We ran transition-state theory on rev-vdW-DF2//r2SCAN+rVV10 on the reaction OH* + phenol → OPh* + H2O on methylated a-SiO$_{2}$ (SiOCH model) with 2.8 Si-CH$_{3}$ and 1.4 OH per nm² (10 Pa gas pressure, 1.45 nm² cell) (remark: this method missed its lab check on sticking probabilities; one patch of a glass that a learned potential made; the slab may have a lower form; with estimated vibrations) and found that its log10 of the net rate per site in s⁻¹ at 150 °C, ignoring competing reactions is -9.6, its log10 of the net rate per site in s⁻¹ at 250 °C, ignoring competing reactions is -8.1, its log10 of the net rate per site in s⁻¹ at 350 °C, ignoring competing reactions is -7.0 and its log10 of the net rate per site in s⁻¹ at 450 °C, ignoring competing reactions is -6.3.

When the reaction N-H* + RuCp2 → N-Ru(C5H5)* + CpH (RuCp2 = bis(cyclopentadienyl)ruthenium) on a-Si$_{3}$N$_{4}$ with an areal density of 4.3 per nm² for NH$_{2}$ and 4.3 per nm² for NH (10 Pa gas pressure, 1.16 nm² cell) is calculated with transition-state theory on HSE06-D3(BJ)//r2SCAN+rVV10 (remark: r2SCAN+rVV10 missed its lab check on sticking probabilities; its edge-sharing tetrahedra may be unusually reactive; one patch of a glass that a learned potential made; the slab has a lower form), the log10 of the net rate per site in s⁻¹ at 150 °C, ignoring competing reactions is -22.2, the log10 of the net rate per site in s⁻¹ at 250 °C, ignoring competing reactions is -18.1, the log10 of the net rate per site in s⁻¹ at 350 °C, ignoring competing reactions is -15.2 and the log10 of the net rate per site in s⁻¹ at 450 °C, ignoring competing reactions is -13.2.